Simulation summary

Q: What does r2SCAN give for CaPt2AuB [P4mm]?
A: The theoretical density is 13.06 g/cm³, the ΔE vs. competing phases is 21 meV/atom, the cohesive energy is 5.31 eV/atom and the total DOS at the Fermi energy is 0.14 per eV per atom.

Task: estimate the r2SCAN+rVV10 result for AgInTeSe [Cc].
Answer: theoretical density 5.86 g/cm³, ΔE vs. competing phases 7 meV/atom and cohesive energy 3.16 eV/atom

Task: estimate the r2SCAN result for Co3Be17Al4 [P-43m].
Answer: theoretical density 3.40 g/cm³, ΔE vs. competing phases 34 meV/atom, cohesive energy 4.09 eV/atom and total DOS at the Fermi energy 0.33 per eV per atom

Task: estimate the r2SCAN+U result for Cu3TiTa3O11 [C2].
Answer: theoretical density 7.65 g/cm³ and ΔE vs. competing phases 44 meV/atom

Q: What does r2SCAN give for FeRu3Si6 [Pbcn]?
A: The theoretical density is 6.63 g/cm³, the ΔE vs. competing phases is 29 meV/atom and the cohesive energy is 5.66 eV/atom.

Task: estimate the r2SCAN+D4 result for Nb2CSe2 [P-3m1].
Answer: theoretical density 6.75 g/cm³, ΔE vs. competing phases 9 meV/atom and total DOS at the Fermi energy 0.20 per eV per atom

Q: What does r2SCAN give for NaBa4Sc2B8O18ICl2 [P4_2nm]?
A: The theoretical density is 3.89 g/cm³, the ΔE vs. competing phases is 32 meV/atom and the cohesive energy is 6.30 eV/atom.

Q: What does r2SCAN give for TiPdPb [P-4]?
A: The theoretical density is 9.76 g/cm³, the ΔE vs. competing phases is 29 meV/atom and the cohesive energy is 4.22 eV/atom.